First-principles data

formula; system; functional; result
O + Tc system (two neutral atoms in free space); lowest electronic state found, unrestricted calculation; scalar-relativistic r2SCAN; "⟨S²⟩ at 0.45 Å 0.76; ⟨S²⟩ at 0.5 Å 0.75; ⟨S²⟩ at 0.6 Å 0.75; ⟨S²⟩ at 0.7 Å 0.75; ⟨S²⟩ at 0.8 Å 0.75; ⟨S²⟩ at 0.9 Å 0.75"
Nb + Ba system (two neutral atoms in free space); lowest electronic state found, unrestricted calculation; scalar-relativistic r2SCAN; "⟨S²⟩ at 0.8 Å 0.77; ⟨S²⟩ at 0.9 Å 0.77; ⟨S²⟩ at 1 Å 0.76; ⟨S²⟩ at 1.1 Å 0.76; ⟨S²⟩ at 1.2 Å 3.76; ⟨S²⟩ at 1.3 Å 3.76"
Zr + Rh system (two neutral atoms in free space); lowest electronic state found, unrestricted calculation; scalar-relativistic r2SCAN; "⟨S²⟩ at 0.7 Å 3.76; ⟨S²⟩ at 0.8 Å 0.77; ⟨S²⟩ at 0.9 Å 0.77; ⟨S²⟩ at 1 Å 0.77; ⟨S²⟩ at 1.1 Å 0.77; ⟨S²⟩ at 1.2 Å 0.79"
Al + Zn system (two neutral atoms in free space); lowest electronic state found, unrestricted calculation; scalar-relativistic r2SCAN; "⟨S²⟩ at 0.2 Å 0.75; ⟨S²⟩ at 0.25 Å 0.76; ⟨S²⟩ at 0.3 Å 0.76; ⟨S²⟩ at 0.35 Å 0.76; ⟨S²⟩ at 0.4 Å 0.75; ⟨S²⟩ at 0.45 Å 0.76"
Si + Sc system (two neutral atoms in free space); lowest electronic state found, unrestricted calculation; scalar-relativistic r2SCAN; "⟨S²⟩ at 0.15 Å 3.75; ⟨S²⟩ at 0.2 Å 3.75; ⟨S²⟩ at 0.25 Å 3.75; ⟨S²⟩ at 0.3 Å 3.75; ⟨S²⟩ at 0.35 Å 0.75; ⟨S²⟩ at 0.4 Å 0.75"
an isolated pair of neutral Os and Pt atoms; lowest electronic state found, spin-unrestricted; scalar-relativistic r2SCAN; "⟨S²⟩ at 0.45 Å 0.00; ⟨S²⟩ at 0.5 Å 2.00; ⟨S²⟩ at 0.6 Å 2.01; ⟨S²⟩ at 0.7 Å 6.01; ⟨S²⟩ at 0.8 Å 6.01; ⟨S²⟩ at 0.9 Å 6.01"
an isolated pair of neutral P and Fe atoms; lowest electronic state found, spin-unrestricted; scalar-relativistic r2SCAN; "⟨S²⟩ at 0.2 Å 0.77; ⟨S²⟩ at 0.25 Å 0.77; ⟨S²⟩ at 0.3 Å 0.76; ⟨S²⟩ at 0.35 Å 0.76; ⟨S²⟩ at 0.4 Å 0.75; ⟨S²⟩ at 0.45 Å 3.75"
an isolated pair of neutral La and Tl atoms; lowest electronic state found, spin-unrestricted; scalar-relativistic r2SCAN; "⟨S²⟩ at 0.9 Å 6.01; ⟨S²⟩ at 1 Å 0.87; ⟨S²⟩ at 1.1 Å 0.00; ⟨S²⟩ at 1.2 Å 0.00; ⟨S²⟩ at 1.3 Å 0.00; ⟨S²⟩ at 1.4 Å 0.00"
Tc + Te system (two neutral atoms in free space); lowest electronic state found, unrestricted calculation; scalar-relativistic r2SCAN; "⟨S²⟩ at 1.4 Å 0.76; ⟨S²⟩ at 1.5 Å 0.76; ⟨S²⟩ at 1.6 Å 0.76; ⟨S²⟩ at 1.8 Å 8.76; ⟨S²⟩ at 2 Å 8.77; ⟨S²⟩ at 2.2 Å 8.78"
H + Cs system (two neutral atoms in free space); lowest electronic state found, unrestricted calculation; scalar-relativistic r2SCAN; ⟨S²⟩ at 2 Å 0.00
Ca + Kr system (two neutral atoms in free space); lowest electronic state found, unrestricted calculation; scalar-relativistic r2SCAN; "⟨S²⟩ at 0.25 Å 0.00; ⟨S²⟩ at 0.3 Å 0.00; ⟨S²⟩ at 0.35 Å 0.00; ⟨S²⟩ at 0.4 Å 0.00; ⟨S²⟩ at 0.45 Å 0.00; ⟨S²⟩ at 0.5 Å 0.00"
an isolated pair of neutral Na and Cl atoms; lowest electronic state found, spin-unrestricted; scalar-relativistic r2SCAN; "⟨S²⟩ at 0.4 Å 6.00; ⟨S²⟩ at 0.45 Å 2.01; ⟨S²⟩ at 0.5 Å 0.00; ⟨S²⟩ at 0.6 Å 0.00; ⟨S²⟩ at 0.7 Å 0.00; ⟨S²⟩ at 0.8 Å 0.00"